compound  symmetry  case  experimental value  method  result
Zr6CN4O  C2  (001) plane strained biaxially by -3%  -  DFT (r2SCAN)  length of lattice vector a 5.473 Å; unit-cell parameter b 9.498 Å; cell length c 5.752 Å; ρ_calc 7.391 g/cm³; average distance from each atom to its closest neighbor 2.234 Å; minimum first-shell distance around C 2.214 Å
beta-indium monoselenide  -  (0001) plane strained biaxially by -2%  unstrained InSe (hexagonal, P63/mmc): density 5.55 g/cm³; unstrained InSe (β, P63/mmc): a = 4, c = 16.62 Å (exfoliated flakes, X-ray diffraction)  r²SCAN+D3(BJ)  length of lattice vector a 3.941 Å; cell length c 17.18 Å; ρ_calc 5.572 g/cm³; average distance from each atom to its closest neighbor 2.626 Å; minimum first-shell distance around In 2.626 Å; maximum distance from In to its first-shell neighbors 2.782 Å